Computed values

Formula, Space group, System, Functional, Remark, Result
pristine Ru(0001) slab, -, "band of the symmetric Ru-C stretch of CH3 bonded to three Ru (one mode per cell) at the reacting site after the step InMe3 → InMe2* + Me*, 1.0 nm² cell", PBEsol, the product may have lower forms, mean bond length ⟨r⟩ of the stretching bonds 2.238 angstrom
PtAl2, Fm-3m, "free-standing 0.46 nm diameter [110] nanowire, 4 atoms per repeat, as Al3Pt, 300 K, current along the wire", r²SCAN, not checked against measurements; another spin state competes, ballistic conductance for a Fermi level shift of -0.2 eV 2.13 G₀; ballistic conductance for a Fermi level shift of -0.1 eV 3.59 G₀; ballistic conductance for a Fermi level shift of +0.1 eV 3.93 G₀; ballistic conductance for a Fermi level shift of +0.2 eV 2.59 G₀
cubic MgO, Fm-3m, "magnesium recoil atom, bonded to 6 O, 184-atom cell at 0 K, kicked along [-1 0.09 0.76], 37° from pointing at a bonded neighbour, on a line that passes 0.5 Å from the Mg atom 2.9 Å ahead, one trajectory after a recoil of 74 eV", r²SCAN molecular dynamics, -, "PE at 33.83 fs, referenced to the perfect lattice 33.04 eV"
reactant complex of the gas-phase reaction Mo(MeCp)(CO)(NO) + SiF(OH)(OSiH3)2 → MoH(OSiF(OSiH3)2)(MeCp)(CO)(NO), -, singlet; second reactant: a molecular model of a silanol beside a fluoride; surface modeled: silica, r²SCAN-D4//ωB97X-D3(BJ), not checked against measurements, relative enthalpy at 298 K (vs. separated reactants) -169.3 kJ mol⁻¹
pristine GaAs(110), -, "surface Ga atom (bonded to 3 As, and to C of the adsorbate; 0.1 Å below the adsorbate-free surface's top heavy atom) beside the adsorbed product of the step AlMe3 → AlMe2* + Me*, coverage 0.74 per nm²", PBEsol ΔSCF on r²SCAN+rVV10 geometries, "its lab check passed, but had no case like this; the product may have lower forms", Ga 2p3/2 CLS relative to the substrate component -0.30 eV
"initially bare Nb(110), after adsorbing 9.8 S per nm²", -, "reaction H2S(g) → S(surface) + H2(g), 0.92 nm² cell", RPBE//r²SCAN+rVV10, "r2SCAN+rVV10 missed its lab check; a rebuilt layer, which a real surface needn't reach", mean energy of reaction for building up this coverage from zero -2.22 eV
cyclo[CCH2CH2CCHCH2CHCH]* → cyclo[CCCH2CH2CCHCH2CH]* + H* on Ir(100), -, -, rev-vdW-DF2, not checked against measurements, ΔE_r (each adsorbed species calculated separately) -0.48 eV
amorphous Ga-Zn oxide (Ga:Zn = 1:1), -, "O atom (of a hydroxyl; neighbours Zn at 1.96 Å (which has 4 O), Zn at 2.04 Å (4 O), Zn at 2.12 Å (4 O); H at 0.979 Å; 0.98 Å from the defect) at interstitial H (charge +1; as a hydroxyl; nearest metals Zn at 2.4 Å, Zn at 2.4 Å, Zn at 2.6 Å, Ga at 2.7 Å and Zn at 2.7 Å), 1 eV broadening, energy scale calibrated to ZnO's measured peak", r²SCAN with half a core hole, not checked against measurements; a learned potential made the glass; includes a lasting rearrangement of the glass, absolute height of the 1st of 2 peaks in the oxygen K-edge absorption spectrum 1.44 Mb; O K-edge absorption cross section at the 2nd of 2 peaks 0.69 Mb
bixbyite In2O3, Ia-3, "O interstitial paired with a Zr substitutional on In, charge 0, spin 1/2, on the In site with 6 O at a mean 2.19 Å, about C1 symmetry, nucleus: In with 6 O at 2.13 to 2.27 Å, 3.11 Å from the atom with the most spin", HSE06, this charge is never the stable one; the isotropic part lacks core polarization, indium-115 isotropic HFC constant -46.4 MHz; b(¹¹⁵In) (A∥ = a + 2b) -1.28 MHz
hydroxylated (101) face of α-cristobalite SiO2 with 4.9 OH nm⁻² present as single silanols, -, "gain peak (mostly the symmetric C-H stretch of CH3 bonded to N) in the infrared difference spectrum (after less before, reacting groups only, field normal to the surface, 20 cm-1 line width) of the step O-SiMe3* + SiH(NMe2)3 → O-SiH(NMe2)2* + SiMe3(NMe2) (earlier: SiMe3(NMe2) binds at O-H and loses NMe2 as HNMe2), 1.6 nm² cell", r²SCAN+rVV10, such values missed their lab check in r2SCAN+rVV10; the product may have lower forms, harmonic normal-mode frequency 2972 cm⁻¹
W_2 on α-Al2O3(0001) with 15.3 μ-OH per nm² (hydroxylated surface), -, "lowest form found, unreacted with the surface", HSE06+D3(BJ)//r²SCAN+rVV10, the same calculation in r2SCAN+rVV10 missed its lab check; may include a change of the surface itself; the intact adatom is only metastable; rests on an intact structure that is metastable against reacting with the surface, "energy gain per atom on clustering of isolated adatoms (positive if clustering is favourable) 1.63 eV; adatom detachment energy (one atom, final state an isolated adatom) 3.25 eV"
(O2)_i in a-GaZnO (Ga:Zn = 1:2), -, mean over sites beside voids, HSE06 (relaxed in HSE06) + transition-state theory with r²SCAN prefactors, a learned potential made the glass; not checked against measurements; it may sooner change its charge at most sites; a lower hop is often missed; one hop doesn't show how mobile it is, lg of the lowest-barrier O2 hop rate in s⁻¹ at 100 °C and charge 0 -8.7; lg of the lowest-barrier O2 hop rate in s⁻¹ at 250 °C and charge 0 -2.8; lg of the lowest-barrier O2 hop rate in s⁻¹ at 400 °C and charge 0 0.4
wurtzite CdSe, P63mc, "K on Cd's site, with chemical potentials relative to the elements of 0 eV for K and 0 eV for Cd", r²SCAN+rVV10 with HSE06 band edges + a polaron self-interaction correction, not converged with the cell's size; not checked against measurements, "E_f(q = 0, E_F = E_VBM) 0.85 eV"
near-interface O vacancy in HfO2/GaN(0001), -, "2.1 Å into the amorphous HfO2 from interface 2, the N face, (000-1), of GaN against HfO2, at a site bonded to 3 Hf", HSE06, one site in one model; this method missed its lab check, vertical charge transition level above the GaN VBM (charge +1 → 0) 3.81 eV; ionic relaxation energy in charge state 0 after a vertical transition from charge state +1 0.93 eV; vertical charge transition level above the GaN VBM (charge 0 → +1) 1.82 eV; ionic relaxation energy in charge state +1 after a vertical transition from charge state 0 1.06 eV; mass-weighted distortion ΔQ (+1/0) 5.5 amu^½ Å
a-In–Ga–Zn–O with cation ratio In:Ga:Zn = 1:3:6, -, "Zn atom (bonded to 4 O; 3.02 Å from the defect) at an O vacancy holding two H (charge 0; as two H on metals; the missing O was bonded to 2 Ga and 1 Zn; nearest metals Ga at 1.8 Å, Ga at 1.9 Å, Zn at 2.5 Å, Ga at 2.6 Å and Zn at 3.2 Å)", r²SCAN, not checked against measurements; a learned potential made the glass; with the core hole its sign may differ, "initial-state Zn 1s core-level binding energy shift relative to the Zn average in the defect-free film -0.29 eV; Zn 1s binding energy shift without final-state effects, relative to the same atom in the absence of the defect -0.06 eV"
breaking of the Si–F bond in Si(OH)3-F by aqueous OH⁻, -, "6 further explicit waters, etchant at 1 mol/L, an alternative to the lowest path found, associative path", ωB97M-V/C-PCM//B3LYP-D4, this method missed its lab check, Gibbs free energy barrier at 25 °C (largest rise from the reactants or any preceding minimum) 65.8 kJ mol⁻¹
"surface of amorphous InGaZnO4, initially bare, where 7.7 O per nm² are each replaced by 2 F", -, "recoil ejection of ZnF from the surface, kick along the outward normal to the group ZnF as a whole with ligands that it shared with its neighbours, which has 1 Zn-O, 3 Zn-F and 1 F-Ga bonds to the surface and whose Zn lies 1.01 Å below the highest atom, 1.16 nm² cell at 0 K, one trajectory after a recoil of 7.113 eV, the departing fragment being the kicked atoms with any ligands that hung on them, less any that have broken away", r²SCAN molecular dynamics, "may be off, as the trajectory didn't conserve energy well; a learned potential made the glass", highest inward force on the departing fragment 2.72 eV/Å; rise of the departing fragment at the maximum attractive force 0.65 angstrom
bare wurtzite ZnO(10-10), -, "surface Zn atom (bonded to H and 3 O; level with the adsorbate-free surface's top heavy atom) beside reacted Si2H6 (split into H4Si2 (on O and Zn) and 2 × H (on Zn)), coverage 0.75 per nm²", HSE06 ΔSCF on r²SCAN+rVV10 geometries, "its lab check passed, but had no case like this; its calibration, in a metal, may not carry over; other products may be lower", "Zn 2p3/2 binding energy (referenced to the vacuum level of the adsorbate-free surface, calibrated to one measured line) 1026.49 eV"
pristine aluminum (111) substrate, -, "Co atom (in C5H5Co; bonded to 5 C, and to 4 Al of the surface) of the adsorbed product of the step Co(C5H5)(CO)* → Co(C5H5)* + CO* (earlier: CoCp(CO)2 dissociates at its bond to CO), coverage 0.91 per nm²", r²SCAN ΔSCF on r²SCAN+rVV10 geometries, not checked against measurements; the product may have lower forms; less sure for a transition metal in a compound, "core-level Co 2p3/2 binding-energy shift (relative to Co bonded to 7 C in gaseous CoCp(CO)2, after adding the adsorbate-free surface's work function) -3.89 eV; initial-state part of the Co 2p3/2 shift (relative to Co bonded to 7 C in gaseous CoCp(CO)2, after adding the adsorbate-free surface's work function) -0.70 eV; final-state (screening) part of the Co 2p3/2 shift (relative to Co bonded to 7 C in gaseous CoCp(CO)2, after adding the adsorbate-free surface's work function) -3.19 eV"
reaction Ru(dmbd)(CO)3(g) + AlH(CH3)2(g) → RuAl(s) + 25/14 CHCCCH(g) + 3 CO(g) + 5 H2(g) + 6/7 CH4(g), -, "dmbd: 2,3-dimethylbutadiene", ωB97M-V with measured sublimation enthalpies and rev-vdW-DF2's formation energy of the solid, this method missed its lab check, enthalpy of reaction at 298 K 8.01 eV
monoclinic HfO2, P21/c, "Mg on Hf's site next to Ti on Hf's site, charge -1, spin 1/2, about C1 symmetry, nucleus: O with 1 Mg at 2.16 Å and 2 Hf at 2.17 to 2.23 Å, with the most spin", DD-PBE0 on HSE06 geometries, this charge is never the stable one, ¹⁷O isotropic hyperfine coupling constant -42.3 MHz; ¹⁷O anisotropic hfi parameter (A∥ − a)/2 -124 MHz; quadrupolar coupling constant χ of oxygen-17 -14.5 MHz; net spin within the atom's Voronoi cell 0.837 electrons
fivefold-coordinated site on GaF3(01-12), -, "reaction GaBr2* + F* + HBr(g) → GaBr3* + HF(g) at a top Ga atom (originally bonded to 5 F), 2.01 nm² cell", rev-vdW-DF2//r²SCAN+rVV10, not checked against measurements; a state may be metastable, reaction energy of the ligand's uptake 0.53 eV
pristine molybdenum (110) substrate, -, "N atom (in C4H11NSi; bonded to 2 C and Si, and to Mo of the surface) of reacted SiH3(NEt2) (split into C4H11NSi (on Mo) and 2 × H (on Mo)), coverage 0.89 per nm²", RPBE ΔSCF on r²SCAN+rVV10 geometries, "its lab check passed, but had no case like this; other products may be lower", "N 1s binding energy (referenced to the Fermi level, calibrated to one measured line) 399.03 eV"
Si on Ti's site in a stack of amorphous HfO2 between TiN(001) electrodes, -, "in the electrode's outer plane at interface 1, at a site bonded to 5 N + 1 O, 8.6×10¹³ per cm²", HSE06, one site in one model; only its sign was checked against measurements, "ΔΦ_B,n (> 0 when the effective work function increases) -0.09 eV"
rutile TiO2, P42/mnm, "vanadium substitutional on Ti, charge 0, spin 1/2, about C2v symmetry, nucleus: O with 2 Ti at 1.89 Å and 1 V at 2.16 Å, 2.16 Å from the atom with the most spin", r²SCAN on HSE06 geometries, its structure isn't quite that of the measured centre; in a test radical the isotropic part was over 25% off the all-electron value, ¹⁷O isotropic hyperfine coupling constant 0.75 MHz; ¹⁷O anisotropic hfi parameter (A∥ − a)/2 -0.24 MHz
In2O3 (Ia-3) with Ge on 1.56% of the In sites (4.8×10²⁰ cm⁻³), -, "periodic array of neutral dopants, site beside 6 O, at the undoped r2SCAN lattice, site symmetry -3, no spin-orbit coupling", r²SCAN, "the same calculation in HSE06 missed its lab check; another form is close in energy, and other methods may prefer it", "increase in the optical gap ΔE_g,opt (undoped host, rigid bands, equal electron density) 0.854 eV; optical mass m_opt of the unperturbed host bands filled to the same electron concentration 0.329 m_e; unscreened plasma frequency ħω_p (rigid-band model of the undoped host, same electron density) 1.41 eV"
amorphous In-Ga-Zn oxide (In:Ga:Zn = 1:4:1), -, "O atom (bonded to 3 Ga; 3.43 Å from the defect) at interstitial H (charge +1; as a hydroxyl; nearest metals Ga at 2.4 Å, Ga at 2.4 Å, Ga at 2.8 Å, Zn at 2.9 Å and Ga at 3.0 Å)", HSE06 on r²SCAN geometries, such values missed their lab check; a learned potential made the glass, ¹⁷O QCC (C_Q) 2.68 MHz
"Si-rich hydrogenated amorphous silicon nitride (a-SiN:H, 13 at.% H, Si52N56H16 supercell)", -, "reaction Si-Si + HCl → Si-Cl + H-Si of one molecule with one Si-Si bond, at one 2.43 Å bond picked for a low transition state, with the attacked Si bonded to 3 N and 1 Si, and the leaving Si to 1 H, 2 N and 1 Si at angles of 106°, 110° and 117° to the bond", r²SCAN+rVV10, this method missed its lab check on reaction energies; the glass is a bond-switching model; other bonds change too; the attacked bond doesn't fully break, overall reaction energy from the free gas molecule and guest-free glass to the product (negative if downhill) 0.21 eV
HfF4 (-111) surface, -, "ligand transfer F* + HCl → Cl* + HF, which hands Cl to a top Hf atom (originally bonded to 6 F), 1.78 nm² cell", ωB97M-V//r²SCAN+rVV10, r2SCAN+rVV10 missed its lab check on barriers; a more strongly bound state lies off this path; the barrier may be largely the molecule's release from another site, "effective barrier including desorption, defined as the largest rise from any state to a later state 0.68 eV"
orthorhombic Si2CN4, Aea2, Sc substitutional on C, r²SCAN, this charge state isn't settled, "closest scandium–nitrogen distance, charge state +3 2.09 angstrom; Sc off-site displacement, q = +3 2.63 angstrom; closest scandium–nitrogen distance, charge state +2 2.07 angstrom; Sc off-site displacement, q = +2 2.41 angstrom; closest scandium–nitrogen distance, charge state +1 2.03 angstrom; Sc off-site displacement, q = +1 2.30 angstrom"
GaN, P63mc, "ordered substitutional alloy with Ge occupying 1/8 of the Ga sites, wurtzite structure, neutral Ga7GeN8 cell of symmetry P3m1, in tension along [0001], other stresses relaxed", RPBE, -, true axial stress σ_t under 1% tensile strain 2.45 GPa; true axial stress σ_t under 2.5% tensile strain 6.11 GPa; true axial stress σ_t under 5% tensile strain 11.7 GPa; true axial stress σ_t under 7.5% tensile strain 16.3 GPa; true axial stress σ_t under 10% tensile strain 19.5 GPa; true axial stress σ_t under 12.5% tensile strain 20.7 GPa
Si-O bond cleavage in the Si(OH)3-OC2H5 cluster model of deposited SiO2 by HF in aqueous solution, -, "3 further explicit waters, etchant at 1 mol/L, associative path", r²SCAN-D4/SMD//B3LYP-D4, "this method missed its lab check; in ωB97M-V/SMD it lies below a neighboring minimum, so is no barrier from that side", "G(TS2, 2 H transfers) − G(separated reactants) at 25 °C 33.9 kJ mol⁻¹"